With OFR2, we obtain for Sb₂B₂P₃As (P3m1) (in the Al₂B₂P₃As lattice) a density of states N(E) averaged over approximately E_F ± 0.2 eV of 0.334 states/eV per atom.

Calculations on In₃AuAl₃Ge₂ (P6̄2m) with MS-PBEl (remark: doubtful) yield a density of states N(E) averaged over approximately E_F ± 0.2 eV of 0.351 states/eV per atom.

With PET-OMat-S (machine-learned potential), we obtain for NpB6 (P4/mmm) a formation energy from the elements of -0.27 eV/atom.

With r²SCAN, we obtain for VCrPt₁₄ (Imm2) a density of 19.41 g/cc, a mean nearest-neighbour distance of 2.729 Å, a lattice parameter along the a axis of 5.487 Å, a b lattice parameter of 9.296 Å, a lattice constant c of 9.509 Å and an average nearest-neighbor distance at the 12-coordinate Cr site of 2.794 Å.